First-principles data

With r²SCAN+rVV10, we obtain for AlN with dual cation substitution by In (12.5%) and La (12.5%) in the layered-hexagonal (h-BN-type) phase, layers held planar (zero stress, one Al$_{36}$In$_6$La$_6$N$_{48}$ special quasirandom structure (SQS)) an average volume per cation of 23.51 Å^3 and a c/a ratio of 1.334.